{"formula": "titanium hafnium selenide TiHfSe4", "sg": "P-3m1, trigonal", "case": "Bi dopant on a Hf site (Bi_Hf), 1 in 4", "xc": "rev-vdW-DF2", "density of states within about 0.4 eV of the Fermi energy [states/eV per atom]": 0.406}
{"formula": "niobium tungsten molybdenum sulfide NbW2MoS8", "sg": "P3m1, trigonal", "case": "neutral S-site vacancy (V_S) (site 7 of 8), 36-atom cell", "xc": "GFN1-xTB (tight binding)", "density of states within about 0.4 eV of the Fermi energy [states/eV per atom]": 0.276}
{"formula": "manganese cobalt silicide Mn3Co3Si2", "sg": "R-3m, rhombohedral", "case": "Cu dopant on a Co site (Cu_Co) (next to 1 Co, 3 Mn and 4 Si), 16.7% Cu", "xc": "PBE", "density of states within about 0.4 eV of the Fermi energy [states/eV per atom]": 0.962, "near-E_F spin polarization [%]": -12.15, "total magnetic moment per cell [μB]": 20.74, "highest spin magnetic moment among all atomic sites [μB]": 2.823}
{"formula": "cesium silver selenide CsAg4Se3", "sg": "P4/mmm, tetragonal", "case": "N dopant on a Se site (N_Se) (4-fold site), 1 in 12", "xc": "vdW-DF-C09", "density of states within about 0.4 eV of the Fermi energy [states/eV per atom]": 0.445}
{"formula": "titanium tungsten tantalum silicide TiW2TaSi4", "sg": "Pmm2, orthorhombic", "case": "Zn dopant on a Si site (Zn_Si) (next to 6 Si, 2 Ta, 1 Ti and 3 W), 12.5% Zn", "xc": "PBE", "density of states within about 0.4 eV of the Fermi energy [states/eV per atom]": 0.517}
{"formula": "AuGaAl intermetallic", "sg": "I-4m2, tetragonal", "case": "neutral Al antisite on the Ga site (Al_Ga), under +4.5% of biaxial strain in the (001) plane, 24-atom cell", "xc": "PBEsol", "density of states within about 0.4 eV of the Fermi energy [states/eV per atom]": 0.299}
{"formula": "WMo2 intermetallic", "sg": "P-3m1, trigonal", "xc": "LDA", "density of states within about 0.4 eV of the Fermi energy [states/eV per atom]": 0.593}
{"formula": "TiCoPtAl intermetallic", "sg": "Pmmm, orthorhombic", "xc": "PBEsol", "density of states within about 0.4 eV of the Fermi energy [states/eV per atom]": 0.995, "arithmetic mean of the Voigt and Reuss shear moduli [GPa]": 79.94, "E_VRH [GPa]": 211.8, "ν_H": 0.325}
{"formula": "Zr2CS MAX phase", "sg": "P63/mmc, hexagonal", "case": "N dopant on a S site (N_S), 12.5% N", "xc": "r2SCAN", "remark": "doubtful: the average over energy may be far from the value at the Fermi level itself, and can even change the other way", "density of states within about 0.4 eV of the Fermi energy [states/eV per atom]": 0.210}
{"formula": "Heusler LiPd2Ge", "sg": "Fm-3m", "xc": "rev-vdW-DF2", "density of states within about 0.4 eV of the Fermi energy [states/eV per atom]": 0.449}
{"formula": "WAu7 intermetallic", "sg": "Im-3m, cubic", "xc": "r2SCAN", "remark": "doubtful", "density of states within about 0.4 eV of the Fermi energy [states/eV per atom]": 0.925}
{"formula": "TaNb3N4", "sg": "P-6m2", "case": "Sn substituting for Nb, 1 in 9", "xc": "PBE", "remark": "doubtful", "density of states within about 0.4 eV of the Fermi energy [states/eV per atom]": 0.171}
{"formula": "titanium molybdenum silicide Ti3MoSi4", "sg": "Pm, monoclinic", "case": "Sn dopant on a Si site (Sn_Si) (site 4 of 4), 25% Sn", "xc": "LDA", "density of states within about 0.4 eV of the Fermi energy [states/eV per atom]": 0.647}
{"formula": "zirconium telluride ZrTe2", "sg": "C2/m, monoclinic", "xc": "WC", "density of states within about 0.4 eV of the Fermi energy [states/eV per atom]": 0.333}
{"formula": "TiMo2NbS8", "sg": "P3m1", "case": "Sb substituting for Mo (site 2 of 2), 1 in 6", "xc": "GFN1-xTB (tight binding)", "remark": "doubtful: it relaxed to a cell whose proportions differ from the given one's by over 8%", "density of states within about 0.4 eV of the Fermi energy [states/eV per atom]": 0.607}
{"formula": "Ta2Nb2C3N", "sg": "P3m1", "xc": "PBEsol", "density of states within about 0.4 eV of the Fermi energy [states/eV per atom]": 0.407, "maximum zone-centre vibrational frequency of the computational cell [cm-1]": 745.8}